Simulation summary

According to AFQMC on cohesion (with the RPA's size correction), alpha-NaAlO2 [R-3m] has a cohesive energy by AFQMC of 5.40 eV per atom and a share of the cohesive energy that comes from correlation of 31.9 %.
At the AFQMC on cohesion (with the RPA's size correction) level, GaAlAsP [R3m] shows a cohesive energy by AFQMC of 3.82 eV per atom and a share of the cohesive energy that comes from correlation of 43 %.
At the AFQMC on cohesion (with the RPA's size correction) level, MgHgTe2 [R3m] shows a cohesive energy by AFQMC of 2.374 eV per atom and a share of the cohesive energy that comes from correlation of 45 %.
At the AFQMC on cohesion (with the RPA's size correction) level, tetragonal Zr3SiO8 [I-42m] shows a cohesive energy by AFQMC of 7.337 eV per atom and a share of the cohesive energy that comes from correlation of 31 %.
At the AFQMC on cohesion (with the RPA's size correction) level, alpha-SnS shows a cohesive energy by AFQMC of 3.768 eV per atom and a share of the cohesive energy that comes from correlation of 54 %. Experimentally, SnS (Pnma) has a cohesive energy of 682 kJ/mol, or 3.53 eV per atom (heats of formation).
At the AFQMC on cohesion (with the RPA's size correction) level, rocksalt BaO [Fm-3m] shows a cohesive energy by AFQMC of 5.11 eV per atom and a share of the cohesive energy that comes from correlation of 40.2 %. In experiments on BaO (Fm-3m), the cohesive energy is 983 kJ/mol (298 K, standard enthalpy of atomisation).
According to AFQMC on cohesion (with the RPA's size correction), HgAs2O6 [P-31m] has a cohesive energy by AFQMC of 3.785 eV per atom and a share of the cohesive energy that comes from correlation of 61 %.
According to AFQMC on cohesion (with the RPA's size correction), tetragonal Ag2GaBSe4 [I-4] has a cohesive energy by AFQMC of 3.49 eV per atom and a share of the cohesive energy that comes from correlation of 46 %.
At the AFQMC on cohesion (with the RPA's size correction) level, monoclinic MgBe2Se3 [Cc] shows a cohesive energy by AFQMC of 3.88 eV per atom and a share of the cohesive energy that comes from correlation of 30 %.
According to AFQMC on cohesion (with the RPA's size correction), tetragonal KCdAs [P4/nmm] has a cohesive energy by AFQMC of 2.11 eV per atom and a share of the cohesive energy that comes from correlation of 56.7 %.
At the AFQMC on cohesion (with the RPA's size correction) level, trigonal SrZn2As2 [P-3m1] shows a cohesive energy by AFQMC of 2.86 eV per atom and a share of the cohesive energy that comes from correlation of 47.9 %.
According to AFQMC on cohesion (with the RPA's size correction), Li2InAlTe4 [I-4] has a cohesive energy by AFQMC of 3.19 eV per atom and a share of the cohesive energy that comes from correlation of 37.9 %.
According to AFQMC on cohesion (with the RPA's size correction), tetragonal Zr3GeO8 [I-42m] has a cohesive energy by AFQMC of 7.017 eV per atom and a share of the cohesive energy that comes from correlation of 33 %.
According to AFQMC on cohesion (with the RPA's size correction), rhombohedral GeTe has a cohesive energy by AFQMC of 3.215 eV per atom and a share of the cohesive energy that comes from correlation of 67 %. As measured, it has a cohesive energy of 589 kJ/mol, or 3.05 eV per atom (heats of formation).
According to AFQMC on cohesion (with the RPA's size correction), triclinic RaSi7P10 [P1] has a cohesive energy by AFQMC of 4.271 eV per atom and a share of the cohesive energy that comes from correlation of 47 %.
At the AFQMC on cohesion (with the RPA's size correction) level, ZnSc2O4 [Fd-3m] shows a cohesive energy by AFQMC of 6.131 eV per atom and a share of the cohesive energy that comes from correlation of 32 %.
At the AFQMC on cohesion (with the RPA's size correction) level, orthorhombic BeGeN2 [Pna2_1] shows a cohesive energy by AFQMC of 5.111 eV per atom and a share of the cohesive energy that comes from correlation of 40 %.
At the AFQMC on cohesion (with the RPA's size correction) level, cubic antiperovskite Li3SeF shows a cohesive energy by AFQMC of 3.766 eV per atom and a share of the cohesive energy that comes from correlation of 29 %.
At the AFQMC on cohesion (with the RPA's size correction) level, rocksalt NaF [Fm-3m] shows a cohesive energy by AFQMC of 4.014 eV per atom and a share of the cohesive energy that comes from correlation of 28 %. In the lab, NaF (Fm-3m) shows a cohesive energy of 761 kJ/mol (heats of formation).
At the AFQMC on cohesion (with the RPA's size correction) level, Rb2NaInF6 [Fm-3m] shows a cohesive energy by AFQMC of 4.054 eV per atom and a share of the cohesive energy that comes from correlation of 29 %.
At the AFQMC on cohesion (with the RPA's size correction) level, cubic Rb2KSbBr6 [Fm-3m] shows a cohesive energy by AFQMC of 2.812 eV per atom and a share of the cohesive energy that comes from correlation of 37 %.
At the AFQMC on cohesion (with the RPA's size correction) level, orthorhombic Mg2PN3 [Cmc2_1] shows a cohesive energy by AFQMC of 4.654 eV per atom and a share of the cohesive energy that comes from correlation of 43 %.
According to AFQMC on cohesion (with the RPA's size correction), SiP [R3m] has a cohesive energy by AFQMC of 4.31 eV per atom and a share of the cohesive energy that comes from correlation of 45.7 %.
According to AFQMC on cohesion (with the RPA's size correction), trigonal GaSiO3 [P-31m] has a cohesive energy by AFQMC of 5.691 eV per atom and a share of the cohesive energy that comes from correlation of 34 %.
According to AFQMC on cohesion (with the RPA's size correction), BaSnO3 [R-3] has a cohesive energy by AFQMC of 5.11 eV per atom and a share of the cohesive energy that comes from correlation of 42 %.
According to AFQMC on cohesion (with the RPA's size correction), tetragonal AgZn2GaSe4 [I-42m] has a cohesive energy by AFQMC of 3.088 eV per atom and a share of the cohesive energy that comes from correlation of 42 %.
According to AFQMC on cohesion (with the RPA's size correction), cubic Li2AgSb [F-43m] has a cohesive energy by AFQMC of 2.78 eV per atom and a share of the cohesive energy that comes from correlation of 54 %.
At the AFQMC on cohesion (with the RPA's size correction) level, rhombohedral BaCaNI [R-3m] shows a cohesive energy by AFQMC of 3.762 eV per atom and a share of the cohesive energy that comes from correlation of 47 %.
According to AFQMC on cohesion (with the RPA's size correction), rhombohedral RbTlO2 [R-3m] has a cohesive energy by AFQMC of 3.34 eV per atom and a share of the cohesive energy that comes from correlation of 63 %.
At the AFQMC on cohesion (with the RPA's size correction) level, SrAl2Ge2O8 [P-3] shows a cohesive energy by AFQMC of 5.702 eV per atom and a share of the cohesive energy that comes from correlation of 32 %.
According to AFQMC on cohesion (with the RPA's size correction), triclinic SrCaAl2Si2N6 [P1] has a cohesive energy by AFQMC of 5.58 eV per atom and a share of the cohesive energy that comes from correlation of 37.3 %.
At the AFQMC on cohesion (with the RPA's size correction) level, B2O3-II shows a cohesive energy by AFQMC of 6.65 eV per atom and a share of the cohesive energy that comes from correlation of 27 %. When B2O3 (phase not stated) is measured, the cohesive energy is 6.467 eV per atom (heats of formation).